Computed values

- TiSi (Pnma), B migration by the interstitial mechanism: PBEsol on rescaled r2SCAN geometries (remark: not checked against measurements) activation barrier for 3D migration neglecting zero-point vibrational energy 2.11 eV, 3D diffusion barrier with r2SCAN zero-point correction 2.09 eV
- PtAl2 intermetallic (Fm-3m, #225), migration of the O interstitial: PBEsol on rescaled r2SCAN geometries (remark: not checked against measurements; a lower, broken-up form of the interstitial isn't counted) activation barrier for 3D migration neglecting zero-point vibrational energy 0.15 eV, 3D diffusion barrier with r2SCAN zero-point correction 0.13 eV
- TiAl intermetallic (P4/mmm, #123), migration of the S interstitial: r2SCAN+rVV10 on rescaled r2SCAN geometries (remark: not checked against measurements; run without spin, though r2SCAN would give the crystal moments) activation barrier for 3D migration neglecting zero-point vibrational energy 2.00 eV, 3D diffusion barrier with r2SCAN zero-point correction 1.97 eV
- W (Pm-3n, #223), migration of the F interstitial: r2SCAN meta-GGA (remark: not checked against measurements) activation barrier for 3D migration neglecting zero-point vibrational energy 0.59 eV, 3D migration energy barrier E_m with zero-point correction 0.58 eV
- Rh (Fm-3m, #225), migration of the I interstitial, via a kick-out step in which I replaces a lattice Rh atom: RPBE on rescaled r2SCAN geometries (remark: not checked against measurements; the small cell strains the interstitial, raising its energy; the small cell strains the saddle, raising its energy; the barrier differs much at the rougher settings that chose the path) activation barrier for 3D migration neglecting zero-point vibrational energy 0.79 eV, 3D diffusion barrier with r2SCAN zero-point correction 0.76 eV
- Co (Fm-3m, #225), migration of the H interstitial, ferromagnetically ordered: RPBE (remark: this method missed its lab check on activation energies) activation barrier for 3D migration neglecting zero-point vibrational energy 0.44 eV, 3D migration energy barrier E_m with zero-point correction 0.47 eV
- TiN (titanium nitride) (Fm-3m, #225), migration of the I interstitial, in its equilibrium configuration I kicks out a host N atom and occupies its site: r2SCAN meta-GGA (remark: not checked against measurements; the small cell strains the interstitial, raising its energy; the small cell strains the saddle, raising its energy; a lower path may have been missed) activation barrier for 3D migration neglecting zero-point vibrational energy 3.83 eV, 3D migration energy barrier E_m with zero-point correction 3.81 eV
- Ti5Si3 (P63/mcm), O migration by the interstitial mechanism: r2SCAN meta-GGA (remark: not checked against measurements) activation barrier for 3D migration neglecting zero-point vibrational energy 4.80 eV, 3D migration energy barrier E_m with zero-point correction 4.79 eV
- Ta (Im-3m, #229), migration of the F interstitial: PBEsol on rescaled r2SCAN geometries (remark: not checked against measurements) activation barrier for 3D migration neglecting zero-point vibrational energy 0.43 eV, 3D diffusion barrier with r2SCAN zero-point correction 0.42 eV
- HfN (hafnium nitride) (Fm-3m, #225), migration of the H interstitial: RPBE on rescaled r2SCAN geometries (remark: not checked against measurements) activation barrier for 3D migration neglecting zero-point vibrational energy 1.33 eV, 3D diffusion barrier with r2SCAN zero-point correction 1.31 eV
- TiAl3 intermetallic (I4/mmm, #139), migration of the O interstitial: RPBE on rescaled r2SCAN geometries (remark: not checked against measurements) activation barrier for 3D migration neglecting zero-point vibrational energy 0.38 eV, 3D diffusion barrier with r2SCAN zero-point correction 0.37 eV
- Hf (P63/mmc, #194), migration of the O interstitial: PBEsol on rescaled r2SCAN geometries (remark: the same calculation in r2SCAN missed its lab check on diffusivities) activation barrier for 3D migration neglecting zero-point vibrational energy 2.19 eV, 3D diffusion barrier with r2SCAN zero-point correction 2.18 eV